First-principles data

According to harmonic transition-state theory on r²SCAN+rVV10//rev-vdW-DF2, the loss of one F atom from adsorbed CF2 to the Rh(211) surface, leaving CF* and F* (remark: the same calculation in rev-vdW-DF2 missed its lab check on barriers; the slab's lower magnetic state isn't used) has a log10 of the forward rate constant in s⁻¹ at 200 °C of 7.3, a log10 of the forward rate constant in s⁻¹ at 300 °C of 8.2, a log10 of the forward rate constant in s⁻¹ at 400 °C of 8.9 and a log10 of the reverse rate coefficient in s⁻¹ per surface site at 300 °C, for unit coverages of the reacting species of -0.6.
According to harmonic transition-state theory on r²SCAN+rVV10//rev-vdW-DF2, the reaction CH2C* → CHC* + H* on Si-terminated C54-TiSi2(111) (remark: the same calculation in rev-vdW-DF2 missed its lab check on barriers) has a log10 of the forward rate constant in s⁻¹ at 200 °C of 1.7, a log10 of the forward rate constant in s⁻¹ at 300 °C of 3.7, a log10 of the forward rate constant in s⁻¹ at 400 °C of 5.1 and a log10 of the reverse rate coefficient in s⁻¹ per surface site at 300 °C, for unit coverages of the reacting species of 5.8.
At the harmonic transition-state theory on optB88-vdW//rev-vdW-DF2 level, the reaction MoO(PhMe)* → Mo(PhMe)* + O* on Mo(110) (remark: the same calculation in rev-vdW-DF2 missed its lab check on barriers; the saddle has no imaginary mode on a rigid slab) shows a log10 of the forward rate constant in s⁻¹ at 200 °C of 5.0, a log10 of the forward rate constant in s⁻¹ at 300 °C of 6.4, a log10 of the forward rate constant in s⁻¹ at 400 °C of 7.4 and a log10 of the reverse rate coefficient in s⁻¹ per surface site at 300 °C, for unit coverages of the reacting species of 4.9.
According to harmonic transition-state theory on rev-vdW-DF2, the reaction Ru(C2H4)F4* → RuF4* + C2H4* on Ru(0001) (remark: this method missed its lab check on barriers) has a log10 of the forward rate constant in s⁻¹ at 200 °C of 6.8, a log10 of the forward rate constant in s⁻¹ at 300 °C of 7.8, a log10 of the forward rate constant in s⁻¹ at 400 °C of 8.5 and a log10 of the reverse rate coefficient in s⁻¹ per surface site at 300 °C, for unit coverages of the reacting species of 4.7.
According to harmonic transition-state theory on RPBE//rev-vdW-DF2, the reaction BH* → B* + H* on Ir(111) has a log10 of the forward rate constant in s⁻¹ at 200 °C of 8.1, a log10 of the forward rate constant in s⁻¹ at 300 °C of 8.9, a log10 of the forward rate constant in s⁻¹ at 400 °C of 9.5 and a log10 of the reverse rate coefficient in s⁻¹ per surface site at 300 °C, for unit coverages of the reacting species of 11.7.
According to harmonic transition-state theory on RPBE//rev-vdW-DF2, the reaction Ti(N(CH3)2)2(NH2)Cl2* → Ti(N(CH3)2)2(NH2)Cl* + Cl* on N/Ti-terminated TiN(100) has a log10 of the forward rate constant in s⁻¹ at 200 °C of 7.6, a log10 of the forward rate constant in s⁻¹ at 300 °C of 8.5, a log10 of the forward rate constant in s⁻¹ at 400 °C of 9.1 and a log10 of the reverse rate coefficient in s⁻¹ per surface site at 300 °C, for unit coverages of the reacting species of 6.7.
According to harmonic transition-state theory on RPBE//rev-vdW-DF2, the reaction Mo(N(CH3)2)4* → Mo(N(CH3)2)3* + N(CH3)2* on Si-terminated hexagonal MoSi2(10-11) (remark: the saddle has no imaginary mode on a rigid slab; further bonds break past the saddle; the reactant is unbound in this method, so this means little) has a log10 of the forward rate constant in s⁻¹ at 200 °C of 12.9, a log10 of the forward rate constant in s⁻¹ at 300 °C of 12.9 and a log10 of the forward rate constant in s⁻¹ at 400 °C of 12.9.
According to harmonic transition-state theory on RPBE//rev-vdW-DF2, the reaction MoONCl* → MoON* + Cl* on Mo/N-terminated β-Mo2N(001) has a log10 of the forward rate constant in s⁻¹ at 200 °C of 3.3, a log10 of the forward rate constant in s⁻¹ at 300 °C of 4.9, a log10 of the forward rate constant in s⁻¹ at 400 °C of 6.0 and a log10 of the reverse rate coefficient in s⁻¹ per surface site at 300 °C, for unit coverages of the reacting species of 10.6.
At the harmonic transition-state theory on RPBE//rev-vdW-DF2 level, splitting of chemisorbed MoOBr into adsorbed MoO and a bromine adatom on Si-terminated Mo3Si(110) shows a log10 of the forward rate constant in s⁻¹ at 200 °C of 5.4, a log10 of the forward rate constant in s⁻¹ at 300 °C of 6.6, a log10 of the forward rate constant in s⁻¹ at 400 °C of 7.5 and a log10 of the reverse rate coefficient in s⁻¹ per surface site at 300 °C, for unit coverages of the reacting species of 11.5.
According to harmonic transition-state theory on optB88-vdW//rev-vdW-DF2, the reaction Al(CH3CH(CH2)CH3)3I* → Al(CH3CH(CH2)CH3)2I* + CH3CH(CH2)CH3* on Al-terminated γ-TiAl(110) (remark: the same calculation in rev-vdW-DF2 missed its lab check on barriers) has a log10 of the forward rate constant in s⁻¹ at 200 °C of 7.7, a log10 of the forward rate constant in s⁻¹ at 300 °C of 8.6, a log10 of the forward rate constant in s⁻¹ at 400 °C of 9.1 and a log10 of the reverse rate coefficient in s⁻¹ per surface site at 300 °C, for unit coverages of the reacting species of 7.0.
According to harmonic transition-state theory on rev-vdW-DF2, the reaction CHC* → CH* + C* on Al-terminated θ-CuAl2(001) (remark: this method missed its lab check on barriers; the surface itself rearranges) has a log10 of the forward rate constant in s⁻¹ at 200 °C of 3.5, a log10 of the forward rate constant in s⁻¹ at 300 °C of 5.2 and a log10 of the forward rate constant in s⁻¹ at 400 °C of 6.4.
At the harmonic transition-state theory on optB88-vdW//rev-vdW-DF2 level, the reaction Hf(N(CH3)2)2N* + H* → Hf(N(CH3)2)N* + HN(CH3)2* on Hf/N-terminated HfN(100) (remark: the same calculation in rev-vdW-DF2 missed its lab check on barriers; the program warned about an electronic state; the saddle is only one stage's, and another may be higher; a much lower path may exist; DFT didn't follow the whole path) shows a log10 of the forward rate constant in s⁻¹ at 200 °C, per site at unit coverages of -15.1, a log10 of the forward rate constant in s⁻¹ at 300 °C, per site at unit coverages of -10.1, a log10 of the forward rate constant in s⁻¹ at 400 °C, per site at unit coverages of -6.7 and a log10 of the reverse rate coefficient in s⁻¹ per surface site at 300 °C, for unit coverages of the reacting species of 5.0.
According to harmonic transition-state theory on optB88-vdW//rev-vdW-DF2, splitting of chemisorbed SiI3N(CH3)2 into adsorbed SiI2N(CH3)2 and an iodine adatom on Si-terminated NbSi2(10-12) (remark: the same calculation in rev-vdW-DF2 missed its lab check on barriers; further bonds break past the saddle) has a log10 of the forward rate constant in s⁻¹ at 200 °C of 11.8, a log10 of the forward rate constant in s⁻¹ at 300 °C of 11.9, a log10 of the forward rate constant in s⁻¹ at 400 °C of 12.0, a log10 of the reverse rate coefficient in s⁻¹ per surface site at 300 °C, for unit coverages of the reacting species of -2.4 and a log10 of the reactive uptake coefficient per gas-surface collision at T = 300 °C of 0.0.
At the harmonic transition-state theory on RPBE//rev-vdW-DF2 level, the reaction Ta((CH3)3CN)(N(CH3)2)2(NH2)* → Ta((CH3)3CN)(HN(CH3)2)(N(CH3)2)(NH)* on N-terminated ε-TaN(10-11) shows a log10 of the forward rate constant in s⁻¹ at 200 °C of 11.3, a log10 of the forward rate constant in s⁻¹ at 300 °C of 11.9, a log10 of the forward rate constant in s⁻¹ at 400 °C of 12.2 and a common logarithm of the rate constant of the back reaction in s⁻¹ at 300 °C of -0.5.
According to harmonic transition-state theory on r²SCAN+rVV10//rev-vdW-DF2, the SiHCl* → SiH* + Cl* step on the Ni-terminated δ-Ni2Si(100) slab (axes b < a < c) (remark: the same calculation in rev-vdW-DF2 missed its lab check on barriers) has a log10 of the forward rate constant in s⁻¹ at 200 °C of 9.6, a log10 of the forward rate constant in s⁻¹ at 300 °C of 10.2, a log10 of the forward rate constant in s⁻¹ at 400 °C of 10.5 and a log10 of the reverse rate coefficient in s⁻¹ per surface site at 300 °C, for unit coverages of the reacting species of 9.4.
According to harmonic transition-state theory on optB88-vdW//rev-vdW-DF2, the loss of one Br atom from adsorbed BHBr to the W(110) surface, leaving BH* and Br* (remark: the same calculation in rev-vdW-DF2 missed its lab check on barriers) has a log10 of the forward rate constant in s⁻¹ at 200 °C of 10.3, a log10 of the forward rate constant in s⁻¹ at 300 °C of 10.7, a log10 of the forward rate constant in s⁻¹ at 400 °C of 11.0 and a log10 of the reverse rate coefficient in s⁻¹ per surface site at 300 °C, for unit coverages of the reacting species of 2.7.
According to harmonic transition-state theory on r²SCAN+rVV10//rev-vdW-DF2, the step Ni(CH3C(O)CHC(CH2)O)* → Ni* + CH3C(O)CHC(CH2)O* on the (111) face of NiSi, Ni/Si-terminated (remark: the same calculation in rev-vdW-DF2 missed its lab check on barriers) has a log10 of the forward rate constant in s⁻¹ at 200 °C of 4.0, a log10 of the forward rate constant in s⁻¹ at 300 °C of 5.5, a log10 of the forward rate constant in s⁻¹ at 400 °C of 6.6 and a log10 of the reverse rate coefficient in s⁻¹ per surface site at 300 °C, for unit coverages of the reacting species of 1.4.
At the harmonic transition-state theory on RPBE//rev-vdW-DF2 level, the H2O + Cl → HCl + OH reaction with all species adsorbed on Al/Ni-terminated NiAl(110) (remark: a lower minimum lies just before the saddle) shows a log10 of the forward rate constant in s⁻¹ at 200 °C, per site at unit coverages of 7.8, a log10 of the forward rate constant in s⁻¹ at 300 °C, per site at unit coverages of 8.8 and a log10 of the forward rate constant in s⁻¹ at 400 °C, per site at unit coverages of 9.5.
According to harmonic transition-state theory on r²SCAN+rVV10//rev-vdW-DF2, cleavage of the Al–N(CH3)2 bond in adsorbed Al(N(CH3)2)Cl2, yielding AlCl2* + N(CH3)2*, on Al/Ir-terminated IrAl(110) (remark: the same calculation in rev-vdW-DF2 missed its lab check on barriers) has a log10 of the forward rate constant in s⁻¹ at 200 °C of 4.4, a log10 of the forward rate constant in s⁻¹ at 300 °C of 5.8, a log10 of the forward rate constant in s⁻¹ at 400 °C of 6.9, a log10 of the reverse rate coefficient in s⁻¹ per surface site at 300 °C, for unit coverages of the reacting species of 8.6 and a log10 of the reactive uptake coefficient per gas-surface collision at T = 300 °C of 0.0.
At the harmonic transition-state theory on r²SCAN+rVV10//rev-vdW-DF2 level, SiF3* ⟶ SiF2* + F* at the Si-terminated (011) facet of PtSi (lattice constants b < a < c) (remark: the same calculation in rev-vdW-DF2 missed its lab check on barriers) shows a log10 of the forward rate constant in s⁻¹ at 200 °C of 4.9, a log10 of the forward rate constant in s⁻¹ at 300 °C of 6.3, a log10 of the forward rate constant in s⁻¹ at 400 °C of 7.2 and a log10 of the reverse rate coefficient in s⁻¹ per surface site at 300 °C, for unit coverages of the reacting species of 5.5.
According to harmonic transition-state theory on optB88-vdW//rev-vdW-DF2, the reaction BN* → B* + N* on Al/Sc-terminated Al3Sc(111) (remark: the same calculation in rev-vdW-DF2 missed its lab check on barriers; the surface itself rearranges) has a log10 of the forward rate constant in s⁻¹ at 200 °C of 0.4, a log10 of the forward rate constant in s⁻¹ at 300 °C of 2.6 and a log10 of the forward rate constant in s⁻¹ at 400 °C of 4.2.
At the harmonic transition-state theory on RPBE//rev-vdW-DF2 level, splitting of chemisorbed AlHI into adsorbed AlI and a hydrogen adatom on Al-terminated Al3Ti(110) shows a log10 of the forward rate constant in s⁻¹ at 200 °C of 10.0, a log10 of the forward rate constant in s⁻¹ at 300 °C of 10.6, a log10 of the forward rate constant in s⁻¹ at 400 °C of 11.0 and a log10 of the reverse rate coefficient in s⁻¹ per surface site at 300 °C, for unit coverages of the reacting species of 11.3.
At the harmonic transition-state theory on r²SCAN+rVV10//rev-vdW-DF2 level, the loss of one O atom from adsorbed CHCCHO to the Cu(111) surface, leaving CHCCH* and O* (remark: the same calculation in rev-vdW-DF2 missed its lab check on barriers) shows a log10 of the forward rate constant in s⁻¹ at 200 °C of -4.1, a log10 of the forward rate constant in s⁻¹ at 300 °C of -1.1, a log10 of the forward rate constant in s⁻¹ at 400 °C of 1.1, a log10 of the reverse rate coefficient in s⁻¹ per surface site at 300 °C, for unit coverages of the reacting species of 3.4 and a log10 of the reactive uptake coefficient per gas-surface collision at T = 300 °C of -0.1.
According to harmonic transition-state theory on optB88-vdW//rev-vdW-DF2, the elementary step CH3N(C)CH2C* → CH3NC* + CH2C* on CoAl(110) with mixed Al/Co termination (remark: the same calculation in rev-vdW-DF2 missed its lab check on barriers) has a log10 of the forward rate constant in s⁻¹ at 200 °C of 5.1, a log10 of the forward rate constant in s⁻¹ at 300 °C of 6.8, a log10 of the forward rate constant in s⁻¹ at 400 °C of 8.0 and a log10 of the reverse rate coefficient in s⁻¹ per surface site at 300 °C, for unit coverages of the reacting species of 3.0.